{"formula": "Mg3Sb2", "sg": "Pn-3m", "experimental value": "Mg3Sb2 (P-3m1): formation enthalpy -71.7 kcal/mol (298 K)", "xc": "PET-OMat-S (machine-learned potential)", "energy of formation [eV/atom]": -0.2}
{"formula": "tetragonal HfZr2N4", "sg": "I-42d, no. 122", "xc": "r2SCAN meta-GGA", "energy of formation [eV/atom]": -1.6}